First-principles data

- Mg3HgTe4 [P-43m], +3% uniaxial strain along [001], other dimensions held: PET-OMat-S (machine-learned potential) (remark: without LO-TO splitting) top zone-centre optical mode 248 cm⁻¹
- PbZn₅ [R32, rhombohedral]: DFT (PBEsol) (remark: without LO-TO splitting) top zone-centre optical mode 187 cm⁻¹
- B19 IrW [Pmma, orthorhombic], +1.6% biaxial strain parallel to (001): PET-OMat-S (machine-learned potential) (remark: without LO-TO splitting) top zone-centre optical mode 180 cm⁻¹
- AlAu₂InTe₄ [I4̄, tetragonal]: r2SCAN meta-GGA (remark: without LO-TO splitting) top zone-centre optical mode 291 cm⁻¹